Computed values

PBEsol on HSE06 geometries predicts that an O vacancy (charge 0; 6.2 Å into the amorphous SiO2 from the interface; nearest its centre are Si at 1.3 Å, Si at 1.4 Å and O at 2.2 Å) in a stack of monoclinic HfO2(001) on amorphous SiO2 (remark: atoms' shifts narrowly missed their lab check; one small model of the interface) has an initial-state shift in the 2p binding energy of one silicon atom caused by the defect centered 1.3 Å away of -0.26 eV, an initial-state shift in the 2p binding energy of one silicon atom caused by the defect centered 1.4 Å away of -0.32 eV, an initial-state shift in the 1s binding energy of one oxygen atom caused by the defect centered 2.2 Å away of 0.05 eV, an initial-state O 1s core-level shift (CLS) in binding energy due to the defect for a single atom at 2.3 Å from its centre (lower in value of 2 inequivalent sites there) of 0.00 eV, an initial-state ΔBE(O 1s) due to the defect (single atom, higher ΔBE of 2 site types 2.3 Å from defect center) of 0.08 eV and an initial-state shift in the 1s binding energy of one oxygen atom caused by the defect centered 2.4 Å away of 0.04 eV.
PBEsol on HSE06 geometries gives interstitial H (charge +1; 6.8 Å into the Si0.75Ge0.25 from the interface; nearest its centre are H at 0.0 Å, Si at 1.6 Å and Ge at 1.7 Å) in a stack of film of SiO2 on (001) Si0.75Ge0.25 fully strained to Si (remark: atoms' shifts narrowly missed their lab check; one small model of the interface; the alloy is an ordered stand-in) an initial-state ΔBE(Si 2p) due to the defect (single atom, higher ΔBE of 2 site types 3.2 Å from defect center) of 0.41 eV, an initial-state ΔBE(Si 2p) due to the defect (avg. of 4 atoms, 3.9 Å from defect center) of 0.31 eV, an initial-state shift in the 2p binding energy of one silicon atom caused by the defect centered 4.0 Å away of 0.29 eV, an initial-state ΔBE(Ge 2p) due to the defect (avg. of 2 atoms, 4.1 Å from defect center) of 0.28 eV and an initial-state shift in the 2p binding energy of one silicon atom caused by the defect centered 4.1 Å away of 0.30 eV.
PBEsol on HSE06 geometries gives a Ga dangling bond (backed by three N) with added F (charge 0; at the interface at the metal face (0001) of Al0.25Ga0.75N; nearest its centre are F at 1.6 Å, Ga at 1.6 Å and O at 1.8 Å) in a stack of SiO2/Al0.25Ga0.75N (polar faces) (remark: atoms' shifts narrowly missed their lab check; one small model of the interface; the passivant doesn't stay bonded at the defect; the defect has rebonded away from its first site) an initial-state shift in the 2p binding energy of one silicon atom caused by the defect centered 4.2 Å away of -0.13 eV, an initial-state shift in the 1s binding energy of one nitrogen atom caused by the defect centered 4.2 Å away of 0.04 eV, an initial-state shift in the 1s binding energy of one oxygen atom caused by the defect centered 4.2 Å away of -0.35 eV, an initial-state shift in the 2p binding energy of one gallium atom caused by the defect centered 4.2 Å away of 0.06 eV, an initial-state shift in the 1s binding energy of one oxygen atom caused by the defect centered 4.5 Å away of -0.10 eV and an initial-state shift in the 2p binding energy of one gallium atom caused by the defect centered 4.6 Å away of 0.13 eV.
PBEsol on HSE06 geometries gives a Si dangling bond (backed by three Si, a centre of the Pb family) with added SH (charge 0; 0.3 Å into the amorphous SiO2 from the interface; nearest its centre are S at 0.8 Å, H at 1.2 Å and Si at 1.5 Å) in a stack of SiO2 on (001) silicon (model 3) (remark: atoms' shifts narrowly missed their lab check; one small model of the interface) an initial-state Si 2p core-level shift (CLS) in binding energy due to the defect for a single atom at 4.1 Å from its centre (lower in value of 2 inequivalent sites there) of -0.02 eV, an initial-state ΔBE(Si 2p) due to the defect (single atom, higher ΔBE of 2 site types 4.1 Å from defect center) of 0.04 eV, an initial-state shift in the 1s binding energy of one oxygen atom caused by the defect centered 4.1 Å away of 0.05 eV, an initial-state shift in the 1s binding energy of one oxygen atom caused by the defect centered 4.2 Å away of 0.03 eV, an initial-state shift in the 1s binding energy of one oxygen atom caused by the defect centered 4.3 Å away of 0.01 eV and an initial-state shift in the 2p binding energy of one silicon atom caused by the defect centered 4.6 Å away of 0.03 eV.
PBEsol on HSE06 geometries predicts that an O vacancy (charge 0; 5.8 Å into the amorphous SiO2 from the interface; nearest its centre are Si at 1.2 Å, Si at 1.3 Å and O at 2.1 Å) in a stack of orthorhombic Hf0.5Zr0.5O2(100) on amorphous SiO2 (remark: atoms' shifts narrowly missed their lab check; one small model of the interface; the alloy is an ordered stand-in) has a defect-induced Si 2p XPS binding energy shift in the initial-state approximation for an atom located 3.8 Å from the center of the defect, ranked 2nd of the 3 types there in descending order of value of -0.02 eV, a change in Si 2p binding energy on introducing the defect (initial-state model, single-atom value, highest among 3 kinds of site 3.8 Å from the defect centre) of 0.06 eV and an initial-state ΔBE(O 1s) due to the defect (avg. of 2 atoms, 4.0 Å from defect center) of -0.07 eV.
PBEsol on HSE06 geometries predicts that an O vacancy (charge 0; 0.9 Å into the amorphous Hf0.5Zr0.5O2 from the SiO2/Hf0.5Zr0.5O2 interface nearest the channel's lower face; nearest its centre are Si at 1.4 Å, Zr at 2.2 Å and Zr at 2.2 Å) in a stack of Hf0.5Zr0.5O2 on SiO2/Si(001) (remark: atoms' shifts narrowly missed their lab check; one small model of the interface) has an initial-state shift in the 2p binding energy of one silicon atom caused by the defect centered 1.4 Å away of -0.64 eV, an initial-state ΔBE(Zr 3d) due to the defect (avg. of 2 atoms, 2.2 Å from defect center) of -0.06 eV, an initial-state ΔBE(O 1s) due to the defect (avg. of 2 atoms, 2.4 Å from defect center) of 0.22 eV, an initial-state O 1s core-level shift (CLS) in binding energy due to the defect for a single atom at 2.5 Å from its centre (lower in value of 2 inequivalent sites there) of -0.32 eV, an initial-state ΔBE(O 1s) due to the defect (single atom, higher ΔBE of 2 site types 2.5 Å from defect center) of -0.23 eV and an initial-state shift in the 1s binding energy of one oxygen atom caused by the defect centered 2.6 Å away of 0.04 eV.
PBEsol on HSE06 geometries gives an O vacancy (charge 0; 0.7 Å into the amorphous SiO2 from the interface at the C face (000-1) of 4H-SiC; nearest its centre are Si at 1.2 Å, C at 1.2 Å and O at 2.1 Å) in a stack of SiO2 on the polar faces of 4H-SiC (remark: atoms' shifts narrowly missed their lab check; one small model of the interface) an initial-state Si 2p core-level shift (CLS) in binding energy due to the defect for a single atom at 2.8 Å from its centre (lower in value of 2 inequivalent sites there) of 0.09 eV, an initial-state ΔBE(Si 2p) due to the defect (single atom, higher ΔBE of 2 site types 2.8 Å from defect center) of 0.41 eV, an initial-state shift in the 1s binding energy of one oxygen atom caused by the defect centered 3.1 Å away of -0.11 eV, an initial-state shift in the 1s binding energy of one carbon atom caused by the defect centered 3.1 Å away of -0.19 eV, an initial-state shift in the 1s binding energy of one oxygen atom caused by the defect centered 3.2 Å away of 0.11 eV and an initial-state shift in the 2p binding energy of one silicon atom caused by the defect centered 3.2 Å away of -0.04 eV.
PBEsol on HSE06 geometries predicts that an N vacancy (charge -1; 5.3 Å into the amorphous Si3N4 from the interface at the N face (000-1) of GaN; nearest its centre are Si at 1.3 Å, Si at 1.8 Å and Si at 1.9 Å) in a stack of Si3N4 on the polar faces of GaN (remark: atoms' shifts narrowly missed their lab check; one small model of the interface) has an initial-state shift in the 2p binding energy of one silicon atom caused by the defect centered 1.3 Å away of -1.10 eV, an initial-state shift in the 2p binding energy of one silicon atom caused by the defect centered 1.8 Å away of -1.52 eV, an initial-state shift in the 2p binding energy of one silicon atom caused by the defect centered 1.9 Å away of -1.18 eV, an initial-state shift in the 1s binding energy of one nitrogen atom caused by the defect centered 2.4 Å away of -0.65 eV, an initial-state N 1s core-level shift (CLS) in binding energy due to the defect for a single atom at 2.6 Å from its centre (lower in value of 2 inequivalent sites there) of -0.71 eV and an initial-state ΔBE(N 1s) due to the defect (single atom, higher ΔBE of 2 site types 2.6 Å from defect center) of -0.21 eV.
PBEsol on HSE06 geometries predicts that a Si dangling bond (backed by two N and one O) (charge +1; 3.6 Å into the amorphous Si2N2O from the interface; nearest its centre are Si at 0.0 Å, N at 1.6 Å and O at 1.7 Å) in a stack of Si2N2O/Si(001) (remark: atoms' shifts narrowly missed their lab check; one small model of the interface) has an initial-state shift in the 2p binding energy of one silicon atom caused by the defect centered 2.5 Å away of 1.23 eV, an initial-state shift in the 2p binding energy of one silicon atom caused by the defect centered 2.9 Å away of 0.62 eV, an initial-state shift in the 2p binding energy of one silicon atom caused by the defect centered 3.0 Å away of 0.47 eV, an initial-state N 1s core-level shift (CLS) in binding energy due to the defect for a single atom at 3.1 Å from its centre (lower in value of 2 inequivalent sites there) of 0.47 eV, an initial-state ΔBE(N 1s) due to the defect (single atom, higher ΔBE of 2 site types 3.1 Å from defect center) of 0.93 eV and an initial-state shift in the 1s binding energy of one oxygen atom caused by the defect centered 3.1 Å away of 0.54 eV.
PBEsol on HSE06 geometries gives interstitial H (charge -1; 7.5 Å into the Si0.5Ge0.5 from the interface; nearest its centre are H at 0.0 Å, Si at 1.6 Å and Si at 2.3 Å) in a stack of pseudomorphic Si0.5Ge0.5 on Si(001) (remark: atoms' shifts narrowly missed their lab check; one small model of the interface) an initial-state shift in the 2p binding energy of one silicon atom caused by the defect centered 1.6 Å away of -0.43 eV, an initial-state shift in the 2p binding energy of one silicon atom caused by the defect centered 2.3 Å away of -0.26 eV, an initial-state shift in the 2p binding energy of one silicon atom caused by the defect centered 2.5 Å away of -0.25 eV, an initial-state shift in the 2p binding energy of one germanium atom caused by the defect centered 2.6 Å away of -0.27 eV, an initial-state Si 2p core-level shift (CLS) in binding energy due to the defect for a single atom at 2.6 Å from its centre (lower in value of 2 inequivalent sites there) of -0.41 eV and an initial-state ΔBE(Si 2p) due to the defect (single atom, higher ΔBE of 2 site types 2.6 Å from defect center) of -0.34 eV.
PBEsol on HSE06 geometries predicts that interstitial H (charge +1; 2.2 Å into the Si from the interface; nearest its centre are H at 0.0 Å, Si at 1.6 Å and Si at 1.8 Å) in a stack of Si3N4/Si(001) (remark: atoms' shifts narrowly missed their lab check; one small model of the interface) has an initial-state shift in the 2p binding energy of one silicon atom caused by the defect centered 1.6 Å away of 0.79 eV, an initial-state shift in the 2p binding energy of one silicon atom caused by the defect centered 1.8 Å away of 0.86 eV, an initial-state shift in the 2p binding energy of one silicon atom caused by the defect centered 2.6 Å away of 0.48 eV, an initial-state shift in the 1s binding energy of one nitrogen atom caused by the defect centered 2.9 Å away of 0.64 eV, an initial-state shift in the 2p binding energy of one silicon atom caused by the defect centered 3.0 Å away of 0.32 eV and a defect-induced Si 2p core-level binding energy shift (initial-state approximation, single atom at 3.2 Å from the defect centre, 3rd highest in value of 3 groups there) of 0.26 eV.